Simulation summary

PBE gives O5WZr in #1 a ΔHf of -2.62 eV/atom.